First-principles data

Within phonons alone in PBEsol, at 300 K, with spin-orbit coupling, AuPd (space group I4_1/amd, No. 141) is found to have a ρph(300 K) with SOC of 4.44 micro-ohm cm and a conduction-electron mean free path at room temperature with spin-orbit effects included of 30.8 nm.
Within r2SCAN+rVV10, the (112) surface of CdGa3SnP5 (space group P1) is found to have a surface formation energy of 1.08 J/m².
Within DD-r2SCANH with spin-orbit coupling, Al2MgSe4 (space group R-3m, No. 166) is found to have a calculated VBM–CBM gap of 2.62 eV.
Ta4TiB10 (space group C2/m, No. 12) was studied in DFT (r2SCAN), where its total magnetic moment per atom equals 0.00 μB per atom.